Calculated properties

SrPbHf2O6 in Amm2, orthorhombic, ε_[010] = -1.6%, uniaxial; PBEsol; longest distance from O to its first shell of neighbours: 2.148 Å; mean transverse strain: 0.332 %
karrooite (MgTi2O5) in Cmcm; PBEsol; longest distance from O to its first shell of neighbours: 2.197 Å
BaCaTi2O6 in Pmm2, orthorhombic; r2SCAN; longest distance from O to its first shell of neighbours: 2.015 Å
Hf2N2O in C2/c, monoclinic, -1% biaxial strain parallel to (001); r2SCAN; longest distance from O to its first shell of neighbours: 2.305 Å; strain normal to the (001) plane: 0.909 %
wolframite-type ScNbO4 in P2/c, monoclinic; r2SCAN; longest distance from O to its first shell of neighbours: 2.199 Å
GeSiO4 in P21, monoclinic, ε_[100] = +2%, uniaxial; PBE; longest distance from O to its first shell of neighbours: 1.768 Å; mean transverse strain: -0.091 %
NbRuO4 in Cmmm, orthorhombic, -0.5% biaxial strain parallel to (010); r2SCAN; longest distance from O to its first shell of neighbours: 2.033 Å; strain normal to the (010) plane: 0.235 %
sinoite (Si2N2O), -3% biaxial strain parallel to (001); PBEsol; longest distance from O to its first shell of neighbours: 1.624 Å; strain normal to the (001) plane: 0.470 %
Mg3Zn2O5 in C2/m, +1.5% uniaxial strain along [001]; PBEsol; longest distance from O to its first shell of neighbours: 2.144 Å; mean transverse strain: -0.319 %
Si3GeO8 in Pmmm, orthorhombic, ε_[100] = +1.5%, uniaxial; r2SCAN; longest distance from O to its first shell of neighbours: 1.877 Å; mean transverse strain: -0.450 %
Ta2SbVO10 in Pm, monoclinic, at 10 GPa; LDA; longest distance from O to its first shell of neighbours: 2.144 Å; change in volume: -4.554 %
ZrO2 in Pca21, orthorhombic, ε_[001] = +1.2%, uniaxial; PBEsol; longest distance from O to its first shell of neighbours: 2.256 Å; mean transverse strain: -0.281 %
W2O5 in Cmmm; rev-vdW-DF2; longest distance from O to its first shell of neighbours: 2.186 Å
NbOTe in Pmn21, orthorhombic, at 10 GPa; PBEsol; longest distance from O to its first shell of neighbours: 2.027 Å; change in volume: -7.066 %
GeHfO3 in Amm2, orthorhombic, at 9 GPa; PBE; longest distance from O to its first shell of neighbours: 2.035 Å; change in volume: -6.273 %
Rb2MoO4 in C2/m, +2% uniaxial strain along [100]; PBE; longest distance from O to its first shell of neighbours: 1.787 Å; mean transverse strain: -0.594 %